* Tb2Ti2O5S2 (I4/mmm): r2SCAN+rVV10 E_form -3.26 eV atom⁻¹
* monoclinic BiNi₂BP₂O₁₀ (P2₁/m), temperature: 300, grain: 20, mass of: Bi, mass: 59.0: Boltzmann equation in r2SCAN+U, with Bi's mass set to 59 (remark: without scattering by spins) lattice thermal conductivity along the b axis at 300 K (BTE, r2SCAN+U) with the atomic mass of one element modified 3.14 W/m-K, lattice thermal conductivity along the c axis at 300 K (BTE, r2SCAN+U, one element's mass altered) 4.09 W/m-K, r2SCAN+U mean phonon thermal conductivity κph from the Boltzmann transport equation for 20 nm grains at 300 K with the mass of one atomic species altered 1.94 W/m-K
* orthorhombic ScMoO₄ (Pbcn): r2SCAN+U calculated Kane energy EP of the lowest direct interband transition 0.00 eV, calculated blueshift of the optical absorption onset from the electronic band gap 0.19 eV, birefringence at 589 nm 0.488, n(589 nm) 2.39
* Ca7Bi3O2 (I4/mmm): r2SCAN+rVV10 modulus of elasticity in shear 27 GPa, Young's modulus (Y) 68 GPa
* cubic AgS₂ (Pa-3): HSE06 calculated band gap 0.00 eV
* tetragonal Ag₂BeSiS₄ (I-4): r2SCAN+rVV10 bulk modulus K 78 GPa
* orthorhombic Sr₂Cu₂In (Immm), (013) surface: r2SCAN work function φ 3.03 eV
* Dy4S3 (R-3m): r2SCAN+rVV10 (remark: 4f moments left out) magnetic moment 0.00 μB/atom
* Ca3Bi4 (Fdd2), (100) surface: r2SCAN work function φ 4.02 eV
* orthorhombic Sc₂TiO₅ (Cmc2₁): r2SCAN+rVV10 ρ_calc 3.65 g cm⁻³, formation energy with respect to competing phases 6 meV atom⁻¹, atomization energy per atom 7.16 eV atom⁻¹
* cubic ordered Mg₀.₂₅Zn₀.₇₅S (P-43m): HSEsol atomic volume 20.0 A^3/atom
* MnSn3 (P-1): r2SCAN ρ_calc 7.05 g cm⁻³, formation energy with respect to competing phases 127 meV atom⁻¹, atomization energy per atom 3.15 eV atom⁻¹, density of states at the Fermi level 0.48 per eV per atom